{"formula": "RbHgSb", "sg": "P63/mmc", "xc": "MS2", "average volume per atom [Å3/atom]": 37}
{"formula": "Mn₂Fe₅Al", "sg": "I4/mmm, #139", "xc": "r2SCAN", "bulk elastic modulus [GPa]": 143}
{"formula": "Ba3Bi2O8", "sg": "R-3m", "xc": "r²SCAN+rVV10", "theoretical direct band gap [eV]": 1.88}
{"formula": "Cs₂Se", "sg": "Pnma, #62", "xc": "r2SCAN", "total magnetic moment per atom [Bohr magnetons per atom]": 0.0}
{"formula": "TiSe₅", "sg": "Cmcm, #63", "xc": "r2SCAN", "G-modulus [GPa]": 13, "modulus of elasticity [GPa]": 33}
{"formula": "TiTa2C3", "sg": "Immm", "case": "double counting: fixed, bands: pbesol, kelvin: 600", "xc": "PBEsol+DMFT at 600 K with a fixed double counting, paramagnetic", "band gap of the paramagnetic state from DMFT [eV]": 0.0, "DMFT mass enhancement 1/Z": 1.04, "coefficient of the T-linear electronic heat capacity per formula unit in DMFT [mJ/(mol K²)]": 4.5, "DMFT long-time local moment along one axis in the paramagnetic state, maximum over sites [μB]": 0.05, "max. local √⟨m_z²⟩ (DMFT) [μB]": 1.51}
{"formula": "Ag₃Hg₂In₃Te₈", "sg": "P4̄, #81", "xc": "HSE06", "theoretical direct band gap [eV]": 0.69, "theoretical E_gap with SO coupling [eV]": 0.44}
{"formula": "Mg₃V₂O₈", "sg": "Cmce, #64", "xc": "HSE06", "theoretical direct band gap [eV]": 4.97, "observed": "optical gap 3.85 eV (fundamental absorption boundary, optical absorption)"}
{"formula": "Cs₂SiF₆", "sg": "Fm3̄m, #225", "xc": "diffusion Monte Carlo on cohesion (with LDA's fixed nodes, against r²SCAN)", "diffusion Monte Carlo correction to the cohesive energy [eV atom⁻¹]": 0.06}
{"formula": "Sr₂(NO₃)(OH)₃", "sg": "P6̄2m, #189", "xc": "r²SCAN+rVV10", "theoretical band gap Eg [eV]": 3.3}
{"formula": "Mg₅TeS₄", "sg": "I4/mmm, #139", "xc": "the RPA on formation and cohesion (on r²SCAN's orbitals)", "E_coh (RPA) [eV atom⁻¹]": 3.53, "random-phase-approximation (RPA) formation energy [eV atom⁻¹]": -1.53}
{"formula": "WRu₂Zn", "sg": "Fm3̄m, #225", "case": "(111) facet", "xc": "r2SCAN", "surface energy [J/m²]": 3.1}
{"formula": "FeSbO₄", "sg": "I4₁md, #109", "xc": "HSE06", "average volume per atom [Å3/atom]": 11}
{"formula": "Ti₂O(PO₄)₂·2H₂O", "sg": "P1̄, #2", "xc": "r2SCAN", "bulk elastic modulus [GPa]": 51}
{"formula": "Mo₃Mn₃B₄", "sg": "Amm2, #38", "xc": "r2SCAN", "average volume per atom [Å3/atom]": 10}
{"formula": "RbNbO₃", "sg": "R3m, #160", "case": "treated as non-magnetic", "xc": "r2SCAN", "crystallographic density Dx [g/cm^3]": 5.48, "E_coh [eV atom⁻¹]": 5.82}
{"formula": "Ba₃PbCl₈", "sg": "I4/mmm, #139", "xc": "derived from G₀W₀@HSE06", "G0W0 correction to the HSE06 band gap [eV]": 1.64}
{"formula": "Ru₃Pt", "sg": "P6̄m2, #187", "xc": "PBEsol+DMFT at 600 K with a fixed double counting, paramagnetic", "band gap of the paramagnetic state from DMFT [eV]": 0.0, "DMFT mass enhancement 1/Z": 1.12, "coefficient of the T-linear electronic heat capacity per formula unit in DMFT [mJ/(mol K²)]": 8.3, "DMFT local moment μ_loc (instantaneous) [μB]": 1.589, "local magnetic moment at long times in dynamical mean-field theory [μB]": 0.10}
{"formula": "Ba₂MnO₄", "sg": "I4/mmm, #139", "case": "(001) facet", "xc": "r2SCAN", "surface energy [J/m²]": 0.4}
{"formula": "YRhGa", "sg": "Pnma, #62", "xc": "r2SCAN", "G-modulus [GPa]": 29, "modulus of elasticity [GPa]": 81}
{"formula": "wurtzite InN", "sg": "P63mc", "xc": "r2SCAN", "total magnetic moment per atom [Bohr magnetons per atom]": 0.0}
{"formula": "Sc₂Ni₃Si₄", "sg": "Cmce, #64", "xc": "r2SCAN", "total magnetic moment per atom [Bohr magnetons per atom]": 0.0}
{"formula": "BaSI", "sg": "C2/m, #12", "xc": "diffusion Monte Carlo on cohesion (with LDA's fixed nodes)", "E_coh (DMC) [eV atom⁻¹]": 3.95}
{"formula": "LiFeGeO4", "sg": "R3", "xc": "r²SCAN+U", "G-modulus [GPa]": 30, "modulus of elasticity [GPa]": 80}
{"formula": "tetragonal Ru₂Ge₃", "xc": "HSE06", "theoretical direct band gap [eV]": 0.77, "crystallographic density Dx [g/cm^3]": 9.28, "energy above the convex hull of competing phases [meV atom⁻¹]": -85, "observed": "band gap 0.34 eV (high-temperature, thermal gap); Ru2Ge3 (orthorhombic, Pbcn): density 9.23 g/cm³"}
{"formula": "MgIn₂GeN₄", "sg": "I4̄, #82", "xc": "r2SCAN", "G-modulus [GPa]": 72, "modulus of elasticity [GPa]": 187}
{"formula": "langasite-type Ba₃Ga₃TaSi₂O₁₄", "xc": "r2SCAN", "total magnetic moment per atom [Bohr magnetons per atom]": 0.0}
{"formula": "inverse perovskite Sc₃AlN", "xc": "r2SCAN", "G-modulus [GPa]": 94, "modulus of elasticity [GPa]": 222, "observed": "Young's modulus 249 GPa (cubic)"}
{"formula": "NdCBr", "sg": "C2/m, #12", "xc": "vdW-DF-cx", "average volume per atom [Å3/atom]": 24}
{"formula": "RbBa₂I₅", "sg": "P2₁/c, #14", "xc": "diffusion Monte Carlo on cohesion (with LDA's fixed nodes, against r²SCAN)", "diffusion Monte Carlo correction to the cohesive energy [eV atom⁻¹]": 0.10}
{"formula": "TaMnCo₄", "sg": "F4̄3m, #216", "xc": "r2SCAN", "bulk elastic modulus [GPa]": 197}
{"formula": "MgSi7P10", "sg": "P1", "xc": "r2SCAN", "crystallographic density Dx [g/cm^3]": 2.34, "energy above the convex hull of competing phases [meV atom⁻¹]": 61, "E_coh [eV atom⁻¹]": 3.98}